The recoil ejection of MgF from the surface of MgO(100), initially bare, with O swapped for 2 F at 2.8 nm⁻² (kick along the outward normal to the group MgF as a whole with ligands that it shared with its neighbours, which has 3 Mg-F and 1 F-Mg bonds to the surface and whose Mg is outermost, 1.41 nm² cell at 0 K, one trajectory after a recoil of 15.66 eV) was studied in r2SCAN molecular dynamics, where its greatest force pulling the MgF back equals 4.26 eV/Å, its rise of the MgF at the greatest force equals 1.40 Å, its angle of its flight from the normal (as the MgF comes clear) equals 29 degrees, its kinetic energy of its lateral motion (as the MgF comes clear) equals 0.45 eV, its kinetic energy of its rotation and vibration (as the MgF comes clear) equals 2.49 eV and its kinetic energy of the slab (as the MgF comes clear) equals 1.37 eV.